Simulation summary

With r2SCAN, we obtain for AlGaHfSi (101) [I-4m2] a surface energy of 1.3 J/m2.

Calculations on Bi3YS6 [R-3m] with r2SCAN+rVV10 yield a static permittivity that screens a point charge of 26.7.

With r2SCAN+rVV10, we obtain for 10H-silicon carbide [P3m1] a shear modulus of 201 GPa and a Young's modulus of 467 GPa. Experimentally, SiC (6H, P63mc) has a Young's modulus of 401 GPa (ceramic, sintered with 0.6 wt% B and 2 wt% C, 1.9% porosity, 96% 6H, flexure with strain gages). Experimentally, SiC (phase not stated) has a shear modulus of 174 GPa (ceramic, reaction bonded, density 3210 kg/m3).

Calculations on PbIn3AuK [Cmcm] with r2SCAN yield a formation energy of -0.3 eV/atom.

Calculations on Sn4RhSm4 (121) [Pnma] with r2SCAN yield a surface energy of 1.0 J/m2.

With r2SCAN, we obtain for TiHfBC (010) [Cmcm] an adsorption energy of whole NH3 in r2SCAN of -0.99 eV.

With HSE06, we obtain for PdCaO2 [P4/mmm] a calculated least direct gap of 1.46 eV.

Calculations on AlCd2AgS4 [I-42m] with HSE06 yield a calculated least direct gap of 2.50 eV and a calculated band gap with spin-orbit coupling of 2.46 eV.

With r2SCAN+rVV10, we obtain for SnCdAg2S4 [Pm] a calculated band gap of 0.0 eV.

With r2SCAN, we obtain for NaAgAl2(CO3)2(OH)4 [C2/m] a shear modulus of 24 GPa and a Young's modulus of 65 GPa.

Calculations on HfGe2O6 [P-31m] with PBEsol yield an electronic permittivity of 4.53, a lowest optical vibration at Γ of 172 cm⁻¹ and a highest vibration at Γ, with the longitudinal shift of 752 cm⁻¹.

Calculations on Tl3AsS3 [R3m] with r2SCAN+rVV10 yield a density of 7.04 g/cm³, an energy above competing phases of -26 meV/atom and a cohesive energy of 3.16 eV/atom. As measured, it has a density of 7.18 g/cm³ (ellisite, calculated from X-ray cell).

With r2SCAN+rVV10, we obtain for a neutral vacant S site in Cd2Ca2As2S [R-3m] a change of the net moment by a vacancy of 0.00 μB.

Calculations on Y2OsRh [Fm-3m] with r2SCAN yield a net magnetic moment of 0.0 μB/atom.

Calculations on IrIn15La16O48 [P-1] with r2SCANh yield a formation energy of -2.8 eV/atom.

With r2SCAN, we obtain for PtBaSb (11-22) [P-6m2] a surface energy of 0.7 J/m2.

Calculations on Pt2Se3 (0001) [R-3m] with RPBE yield an adsorption energy of O by RPBE of 2.45 eV, an adsorption energy of OH by RPBE of 1.98 eV and an adsorption energy of O less that of OH by RPBE of 0.47 eV.

Calculations on ZnLa2SiN4 [I-4] with HSE06 yield a formation energy of -1.0 eV/atom.

With r2SCAN, we obtain for NiLa3 [Cmcm] a formation energy of -0.1 eV/atom. Experimentally, NiLa3 (Pnma) has a formation enthalpy of -52.1 kJ/mol.

With r2SCAN, we obtain for L12 Pt3Ti [Pm-3m] a formation energy of -0.9 eV/atom.

With r2SCAN+rVV10, we obtain for the (01-18) surface of Sr2Mg2Sb2Te [R-3m] a surface energy of 0.7 J/m2.

With r2SCAN, we obtain for PbBaO2 [P21/c] a formation energy of -2.1 eV/atom.

Calculations on the (111) surface of Sc4Mg23 [F-43m] with r2SCAN yield a surface energy of 0.7 J/m2.

Calculations on AlIn2LiSb2Te2 [P-421m] with r2SCAN+rVV10 yield a bulk modulus of 37 GPa.

Calculations on FeMg2BiO6 [R3] with HSE06 yield a calculated least direct gap of 2.78 eV, a density of 6.17 g/cm³ and an energy above competing phases of 44 meV/atom.

Calculations on Zn2LiBS4 [Pna21] with HSE06 yield a formation energy of -0.9 eV/atom.

Calculations on NaMo3Si6N12 [P-62m] with r2SCAN+rVV10 yield a density of 4.42 g/cm³, an energy above competing phases of 65 meV/atom, a cohesive energy of 5.88 eV/atom and a states at Fermi level of 0.22 per eV per atom.

Calculations on Pd3AsS5 [P212121] with r2SCAN yield a volume of 19 Å³/atom.

Calculations on GaCuSiTe4 [I-4] with r2SCAN+rVV10 yield a shear modulus of 26 GPa and a Young's modulus of 64 GPa.

With r2SCAN, we obtain for H3P7O9 (001) [P1] a surface energy of 0.0 J/m2.

Calculations on a dilute Cu impurity in Ti4Sc2N5 [C2/m] with r2SCAN yield a heat of solution of Cu of 3.15 eV, a heat of solution of Cu at saturation of 3.23 eV, a change of volume by one atom of Cu of 10.3 Å³ and an excess of the heat at saturation over that from the element of 0.07 eV.

Calculations on Ir7Mg4As6 (111) [Im-3m] with r2SCAN yield a surface energy of 1.1 J/m2.